Task: estimate the r2SCAN+rVV10 result for bis(ethylcyclopentadienyl)ruthenium adsorbed on a full inhibitor layer of (dimethylamino)trimethylsilane (bound by SiMe3(NMe2) → SiC5H14N* + ½ H2; 2.0 per nm²), less one molecule per cell, on pristine Co(0001) (in-plane cell area 1.47 nm²) (remark: not checked against measurements).
Answer: adsorption energy for molecular (undissociated) adsorption, negative if favorable -1.28 eV

Q: What does harmonic transition-state theory on optB88-vdW//rev-vdW-DF2 give for the surface reaction Ta(NH2)Br5(a) → Ta(NH)Br5(a) + H(a) on the N termination of ε-TaN(10-11) (remark: the same calculation in rev-vdW-DF2 missed its lab check on barriers; a lower path, on which other bonds change too, may exist; the barrier may be far too high, as the path may not begin at the reactant's lowest pose)?
A: The log10 of the forward rate coefficient in s⁻¹ at 200 °C is 4.5, the log10 of the forward rate coefficient in s⁻¹ at 300 °C is 5.7, the log10 of the forward rate coefficient in s⁻¹ at 400 °C is 6.6 and the log10 of the reverse reaction rate per site in s⁻¹ at unit coverages and 300 °C is -6.9.

Task: estimate the PBEsol result for the band of the antisymmetric Mo-Cl stretch of Cl bonded to Mo (one mode per cell) at the reacting site after the step O-MoCl4* + H2O → O-MoCl3(OH)* + HCl (earlier: MoCl5 binds at O-H and loses Cl as HCl) on α-cristobalite SiO2(101) with 4.9 single silanols per nm² (1.6 nm² cell) (remark: not checked against measurements; the product may have lower forms; less sure, as it couples to atoms that were held).
Answer: infrared band strength per cell for out-of-plane polarisation 5.2 km/mol

Task: estimate the r2SCAN on r2SCAN+rVV10 geometries result for the adsorbed product of the step N-H* + Hf(NMe2)4 → N-Hf(NMe2)3* + HNMe2 on TiN(111) slab capped by a complete layer of NH in place of the next N plane (adsorption density 1.08 nm⁻²) (remark: an idealized termination; the product may have lower forms).
Answer: work function after adsorption 3.45 eV

Q: What does transition-state theory on optB88-vdW//r2SCAN+rVV10 give for the reaction C2H5O* + H2 → EtOH + H* at a full inhibitor layer of ethanol (bound by EtOH → C2H5O* + ½ H2; 6.7 per nm²) on pristine W(110) (supercell area 1.48 nm², p_gas = 10 Pa) (remark: r2SCAN+rVV10 missed its lab check on layers' densities and losses; a barrierless path may exist; the loss may only thin the layer; the saddle may be that of another motion)?
A: The log10(net TOF / s⁻¹) at 150 °C, without competing reactions is -6.4, the log10(net TOF / s⁻¹) at 250 °C, without competing reactions is -2.7, the log10(net TOF / s⁻¹) at 350 °C, without competing reactions is -1.0 and the log10(net TOF / s⁻¹) at 450 °C, without competing reactions is -0.3.

Task: estimate the transition-state theory on optB88-vdW//r2SCAN+rVV10 result for MoCl5 adsorbed on a full inhibitor layer of acetylacetone (enol) (bound by Hacac + OH* → C5H7O2* + H2O; 3.0 per nm²), less one molecule per cell, on hydroxylated monoclinic ZrO2(-111) with 4.5 bridging OH nm⁻² (supercell area 1.33 nm², p_gas = 10 Pa) (remark: not checked against measurements; the reference layer relaxed to a lower form; with estimated vibrations).
Answer: log10(equilibrium coverage) of the molecularly adsorbed species at 400 °C, as a fraction of sites and with reactions neglected -6.6

Q: What does PBEsol + Landauer transport give for the hcp Ru Σ7 (21-30)[0001] symmetric tilt GB with O at the boundary (interstitial site, solute coverage 3.28 atoms/nm²) (remark: the same calculation in r2SCAN missed its lab check on pure metals' clean boundaries)?
A: The increase in resistance-area product over the clean boundary is 0.154 fΩ m², the specific resistance (resistance × area) is 0.734 fΩ m², the mean reflection coefficient for electrons is 51.7 % and the G/A (Landauer) is 0.7042 ×10¹⁵ S/m².

Task: estimate the r2SCAN+rVV10 result for lone tin atom on a free-standing one-layer 1T-ZrS2 membrane with one missing S atom in the top face (remark: this method missed its lab check).
Answer: maximum binding energy over all sites, relative to the free atom (positive = bound) 3.03 eV, relative energy of the permeation transition state (reference: isolated atom) 0.45 eV, energy relative to bulk Sn at its deepest site 0.36 eV, E_f of the penetration transition state (μ_Sn = bulk Sn) 3.84 eV, energy at the most stable site relative to an adatom on the pristine sheet -0.58 eV and energy at the top of the pass-through path measured from the adatom state on the pristine monolayer 2.90 eV

Q: What does ωB97M-V/SMD//B3LYP-D4 give for the aq. reaction producing NH3 + GeCl(OH)3 from HCl + Ge(OH)3(NH2) (undissociated solutes at 1 mol L⁻¹ in pure water, no explicit solvent molecules) (remark: checked against only a few measurements)?
A: The Gibbs free energy change for the reaction at 25 °C is -48.6 kJ/mol and the electronic energy change of the reaction is -53.0 kJ/mol.

Task: estimate the r2SCAN+rVV10 result for the reaction BH3(g) + H* → BH2* + H2(g) (exchange with a surface group; the two bonds swap partners) at a surface Ge atom next to Si on H-covered Si(001)-2×1 (2.36 nm² cell).
Answer: B-Ge bond length of the newly formed bond in the product 1.96 angstrom

Task: estimate the ωB97M-V//PBE0-D3(BJ) result for gaseous RuF2 (remark: spin-orbit coupling is treated only roughly).
Answer: energy of the broken-symmetry triplet relative to the quintet 53.8 kJ/mol

Q: What does HSE06 give for the F_O defect in a-In-Ga-Zn-O with a cation ratio of In:Ga:Zn = 10:1:1 (mean over 3 sites with 3 In around the replaced O) (remark: a learned potential made the glass; not checked against measurements)?
A: The reaction energy for filling the oxygen vacancy with ½F2 (charge state +2 → +1, Fermi level at the CBM, negative if favorable) is -4.30 eV.

Q: What does r2SCAN with spin–orbit coupling + Boltzmann transport with a constant relaxation time give for CaBe2Ge2-type YIr2Si2 (r2SCAN-relaxed structure) (remark: the same calculation in r2SCAN missed its lab check on Hall coefficients for a constant mean free path; so anisotropic that a polycrystal's value can lie far from the mean)?
A: The low-field Hall coefficient R_0 for H ∥ a at T = 295 K is 1.30 ×10⁻¹⁰ m³/C, the low-field ordinary R_H (295 K, H ∥ c) is -1.44 ×10⁻¹⁰ m³/C and the 295 K ordinary Hall coeff. (low field, avg. over directions, − for electrons, + for holes) is 0.385 ×10⁻¹⁰ m³/C.

Task: estimate the r2SCAN result for the metal with the most spin at an O vacancy holding one H (charge 0; with one electron trapped on metals) in amorphous InGaO_x (In/Ga = 1/5) (remark: not checked against measurements; a learned potential made the glass; this method's Ga and In couplings were 30 to 70% too small in two measured radicals; the isotropic part lacks core polarization; such forms are almost never the stable ones; some sites may ionize in a larger cell).
Answer: isotropic ⁶⁹Ga hyperfine coupling (mean over 8 sites where that is Ga) 2668 MHz, isotropic ⁶⁹Ga hyperfine coupling (lowest of 8 sites where that is Ga) 1089 MHz, isotropic ⁶⁹Ga hyperfine coupling (highest of 8 sites where that is Ga) 3863 MHz and scatter (1σ) of the isotropic ⁶⁹Ga hyperfine coupling (over 8 sites where that is Ga) 1088 MHz

Q: What does r2SCAN+rVV10 give for a surface Mo atom (bonded to 3 N; 0.3 Å below the surface's top heavy atom; one of 8 alike) of bare β-Mo2N(001)?
A: The length of the shortest molybdenum–nitrogen bond is 1.99 angstrom and the d_max(Mo–N) is 2.14 angstrom.

Task: estimate the r2SCAN result for a chromium substitutional on beryllium in wurtzite beryllium oxide (remark: this charge state isn't settled).
Answer: d_NN(Cr–O) at q = +2 1.75 angstrom, chromium displacement from the lattice site in the +2 charge state 0.21 angstrom, d_NN(Cr–O) at q = +1 1.83 angstrom, chromium displacement from the lattice site in the +1 charge state 0.25 angstrom, d_NN(Cr–O) at q = 0 1.94 angstrom and chromium displacement from the lattice site in the 0 charge state 0.17 angstrom

Q: What does r2SCAN with spin–orbit coupling give for MgPt5As (P4/mmm) (r2SCAN structure)?
A: The average Fermi velocity is 5.37 ×10⁵ m/s.

Q: What does r2SCAN on PBEsol geometries give for anti-site disordering in tetragonal zirconium trialuminide (Al3Zr) (#139) (Strukturbericht D023, LRO S = 0.74 vs. 1 for complete order and 0 for random site occupancy)?
A: The estimated relative weight of Zr states in the Fermi-level PDOS is 74 % and the estimated relative weight of Al states in the Fermi-level PDOS is 26 %.

Task: estimate the ωB97X-D3(BJ) result for gaseous 4-MeOC6H4NH2 (name: 4-methoxyaniline).
Answer: N-H bond distance 1.009 angstrom, N-C bond distance 1.408 angstrom, length of the shortest C-C bond 1.389 angstrom, maximum C-C bond length 1.405 angstrom, minimum bond length d_min(C–H) 1.093 angstrom and maximum C–H bond length 1.105 angstrom

Q: What does HSE06 on r2SCAN geometries give for an In atom (bonded to 6 O; 3.32 Å from the defect) at interstitial H (charge -1; as H on metal; nearest metals In at 1.8 Å, Zn at 2.2 Å, Zn at 2.5 Å, Zn at 3.2 Å and In at 3.3 Å) in amorphous In-Ga-Zn oxide (In:Ga:Zn = 5:1:6) (remark: such values missed their lab check, which had only other elements; a learned potential made the glass; usually not the lowest form at this charge)?
A: The indium-115 quadrupolar coupling C_Q is 175 MHz.

Q: What does PBEsol give for a nickel substitutional on carbon in 3C-silicon carbide (#216) (zero net charge) (remark: from a small supercell, whose images affect the defect strongly)?
A: The Ni-Si bond length (2 nearest Si atoms) is 2.08 angstrom and the d(Ni–Si) for the 3rd–4th nearest Si atoms is 2.13 angstrom.

Task: estimate the PBE0-D3(BJ) on r2SCAN+rVV10 geometries result for the reaction Si-H + H2 → Si-H + H2 of one molecule with one Si-H bond in hydrogenated amorphous silicon carbonitride (SiCN:H) with 39% H (modelled as Si36N22C28H54) (at one 1.49 Å bond picked for a low transition state, with the attacked Si bonded to 1 H, 2 N and 1 C, and the leaving H to 1 Si) (remark: the glass is a bond-switching model).
Answer: computed Γ-point band gap of the cell before the molecule is introduced 5.49 eV, computed band gap E_g of the simulation cell (Γ point, pre-reactive complex) 5.59 eV, computed HOMO–LUMO gap of the transition-state cell at Γ 4.18 eV and computed Γ-point electronic gap of the cell in the reaction's final state 5.49 eV

Task: estimate the r2SCAN-D4//PBE0-D3(BJ) result for the gas-phase reaction GeMe2F2 → GeMe2F + F.
Answer: bond dissociation enthalpy at 298 K 550.1 kJ/mol

Task: estimate the transition-state theory on r2SCAN-D4//ωB97M-V result for the gas-phase reaction Al(acac)3 + NH3 → Al(NH2)(acac)2 + Hacac (acac: acetylacetonato) (remark: not checked against measurements; the saddle lies below the separated products; the barrier from the reactants' complex may be much higher).
Answer: lg(k′/s⁻¹) at 200 °C and 100 Pa coreactant partial pressure, pseudo-first-order -12.1, lg(k′/s⁻¹) at 300 °C and 100 Pa coreactant partial pressure, pseudo-first-order -9.5 and lg(k′/s⁻¹) at 400 °C and 100 Pa coreactant partial pressure, pseudo-first-order -7.7